crystal; system; functional; remark; result
AlHF₂/RuAl(110) with mixed Al/Ru termination; -; r²SCAN+rVV10//rev-vdW-DF2; "the same calculation in rev-vdW-DF2 missed its lab check; the slab's lower magnetic state isn't used"; "E_ads (negative if bound) -3.07 eV; formation energy (reference species: Al(s), HF(g), H₂(g)) -5.24 eV"
N2 adsorbed on Rh(111) precovered with 1.9 (MeCp) per nm²; 1.57 nm² cell; RPBE//rev-vdW-DF2; the same calculation in rev-vdW-DF2 missed its lab check on clean surfaces; E_ads (negative if bound) -0.16 eV
SiH₃N(CH₃)₂ adsorbed on the Ni/Si-terminated (111) surface of NiSi at an acetylacetonate precoverage of 1.9 nm⁻²; 1.54 nm² cell, acac: acetylacetonate; r²SCAN+rVV10//rev-vdW-DF2; "the same calculation in rev-vdW-DF2 missed its lab check on clean surfaces; an adsorbed state may be short-lived"; E_ads (negative if bound) -0.54 eV
HBr adsorbate on the (110) face of fluorinated rutile GeO₂, 5.6 terminal F/nm² and 5.6 bridging F/nm²; molecular adsorption, coverage 0.93 nm⁻²; r²SCAN+rVV10 in VASP; "not checked against measurements; depends on the slab's thickness"; adsorption energy E_ads (negative = exothermic) -0.27 eV
Ir(MeCp)(chd) adsorbed on Ir(211) precovered with 1.6 (MeCp) per nm²; 1.82 nm² cell, chd: 1,3-cyclohexadiene; optB88-vdW//rev-vdW-DF2; "the same calculation in rev-vdW-DF2 missed its lab check on clean surfaces; an adsorbate's ring lies on the surface, and has nearly left its metal"; E_ads (negative if bound) -2.95 eV
clean GaAs(110) with adsorbed TaCl₅; molecular adsorption, coverage 0.74 nm⁻²; rev-vdW-DF2//r²SCAN+rVV10; the same calculation in r2SCAN+rVV10 missed its lab check; adsorption energy E_ads (negative = exothermic) -1.30 eV
CO₂ adsorbed on the clean La₂O₃(0001) surface of the hexagonal phase; molecular adsorption, coverage 0.83 nm⁻²; rev-vdW-DF2//r²SCAN+rVV10; a bond of the surface opens; adsorption energy E_ads (negative = exothermic) -1.09 eV
Co(CH₂CHCH₂)(CO)₃* on Co/Si-terminated CoSi(100) precovered with 5.1 I*/nm²; cell cross-section 1.56 nm^2; optB88-vdW//rev-vdW-DF2; the same calculation in rev-vdW-DF2 missed its lab check on clean surfaces; E_ads (negative if bound) -0.53 eV